Compound & Symmetry & Theory & Formation energy per atom [eV atom⁻¹] \\
\hline
AlGeO$_{3}$ & P-31m, #162 & HSE & -2.35 \\